TiMo2S6 (space group P-31m); r²SCAN+rVV10; heat of formation: -1.02 eV atom⁻¹
ZrTaNbWS8 (space group Cm); MS0 (remark: doubtful: it includes the strain energy of another functional's geometry); heat of formation: -1.02 eV atom⁻¹
Ga5AlP2Sb4 (space group C2); OFR2 (remark: doubtful: it includes the strain energy of another functional's geometry); heat of formation: -0.26 eV atom⁻¹
V₁₂PbAs₃ (space group Fm-3); r2SCAN meta-GGA; heat of formation: -0.34 eV atom⁻¹
Hf2WS2Se4 (space group P3m1); MS1 (remark: doubtful: it includes the strain energy of another functional's geometry); heat of formation: -0.96 eV atom⁻¹
YCoIn (space group C2/m); PET-OMat-S (machine-learned potential); heat of formation: -0.33 eV atom⁻¹
BiCrCl₆ (space group C2); LAK (remark: doubtful: it includes the strain energy of another functional's geometry); heat of formation: -1.39 eV atom⁻¹
Ru₂CoNiAl₄ (space group P4mm); r2SCAN meta-GGA; heat of formation: -0.67 eV atom⁻¹
CuMoSe₄ (space group P-1); PET-OMat-S (machine-learned potential); heat of formation: -0.19 eV atom⁻¹
C₇H₇IO₄ (space group P-1); r²SCAN+D3(BJ); heat of formation: -0.52 eV atom⁻¹
SiSTe (space group P2/m); DFT (PBEsol) (remark: doubtful: it includes the strain energy of another functional's geometry); heat of formation: -0.24 eV atom⁻¹
Cu5Fe (space group Cmmm); r²SCAN+rVV10; heat of formation: 0.11 eV atom⁻¹
MgCd₅Se₆ (space group R3); DFT (PBEsol); heat of formation: -0.66 eV atom⁻¹
Li₂HgSiSe₄ (space group Ama2); rev-vdW-DF2 (remark: doubtful: it includes the strain energy of another functional's geometry); heat of formation: -0.71 eV atom⁻¹
Zr₂Nb₂Ge₃ (space group C2/m); PET-OMAD-S (machine-learned potential); heat of formation: -0.50 eV atom⁻¹
CoRhAu (space group P4/nmm); MACE-MPA-0 (machine-learned potential); heat of formation: 0.13 eV atom⁻¹